First-principles data

formula; symmetry; case; functional; result
HfFeIrGa; F-43m, no. 216; -; DFT-LDA; volume 14.0 Å³/atom
InAlSe2; C2/c, no. 15; -; hybrid DFT (HSE06); volume 28.0 Å³/atom
K2NiF4-type Ca2SiO4; I4/mmm; +3% shear strain between [001] and [100]; DFT (PBEsol); "energy relative to the unstrained cell 3.122 meV/atom; shear stress 3.167 GPa"
Sr2NiSi3; Pmm2, no. 25; -; hybrid DFT (HSE06); calculated band gap 0.00 eV
WZrC2; P-6, no. 174; -; optB86b-vdW; density of states within about 0.4 eV of the Fermi level 0.529 states/eV per atom
Ta2TiSiC4; P3m1; -; DFT (PBEsol); formation energy -0.02 eV/atom
LiO8; Cm; at 1.5 GPa; PET-OMAD-S (machine-learned potential); volume 10.2 Å³/atom
SrScNiAs2; I-4m2; -; DFT (r2SCAN); lowest optical phonon at the zone centre (negative if imaginary) 86.92 cm⁻¹